Ga5AlAs2Sb4 (Pm) by DFT-r2SCAN => lattice constant a 7.329 Å, lattice constant b 4.233 Å, lattice constant c 10.36 Å
LaScCu4 (P6/mmm) by DFT-HSE06 => density of states within about 0.4 eV of the Fermi level 0.526 states/eV per atom
Ni3Sr2, (110) thin film, approx. thickness 9 Å, Ba instead of the outermost Sr by DFT-PBEsol => work function 2.58 eV
trigonal Cd2RaAs2 (P-3m1) by DFT-r2SCAN => lattice constant a 4.580 Å, lattice constant c 7.939 Å
(10-10) hexagonal ZnCuHf surface (P-62m), film thickness 17.5 Å by DFT-r2SCAN => mean distance to the nearest neighbour 2.565 Å, distance between the film's outermost nuclei 16.23 Å, shortest distance between two atoms 2.466 Å
CoIn6Bi2 (P-62m), (10-10) surface, 6.9 Å film by r2SCAN+rVV10 (remark: doubtful) => density of states within about 0.2 eV of the Fermi level 0.589 states/eV per atom
(100) tetragonal SnAgBaNaSe4 surface (I-4), film thickness 3.7 Å by DFT-HSE06 => electron affinity 3.59 eV
(10-10) hexagonal Ni2W surface (P6/mmm), film thickness 10.5 Å by WC (remark: doubtful: it includes the strain energy of another functional's geometry) => surface energy 3.01 J/m2
(110) cubic BiGaZn surface (F-43m), film thickness 13.9 Å by HISS+SOC (remark: doubtful) => work function 4.02 eV
triclinic GeCr2VSe2S4 (P1) by BEEF-vdW (remark: doubtful: it includes the strain energy of another functional's geometry) => energy of mixing from GeCr2VSe6 and GeCr2VS6 in the R3 structure 14.94 meV/atom
(001) monoclinic NbInO4 surface, film thickness 7.7 Å by DFT-PBEsol => electron affinity 3.97 eV
(010) monoclinic HfSc5N6 surface (C2/m), film thickness 4.7 Å by BEEF-vdW => density of states within about 0.2 eV of the Fermi level 0.257 states/eV per atom
(10-10) rhombohedral HfMgAs2 surface (R-3m), film thickness 6.6 Å by rev-vdW-DF2 => density of states within about 0.2 eV of the Fermi level 0.411 states/eV per atom
(101) tetragonal FeHf4Si surface (P4/mcc), film thickness 4.1 Å by DFT-r2SCAN => work function 3.74 eV
orthorhombic PtTiSi (Pnma), zirconium substituting for titanium (Zr_Ti), sublattice concentration 1/8 by DFT-PBEsol => substitution energy -0.33 eV
tetragonal Pd6MnMg (I4mm), neutral manganese antisite on the magnesium site (Mn_Mg), 32 atoms/cell by MS0 => density of states within about 0.4 eV of the Fermi level 0.699 states/eV per atom, spin polarisation near the Fermi level -11.79 %, net spin moment of the cell 27.33 μB, largest spin moment on one atom 4.196 μB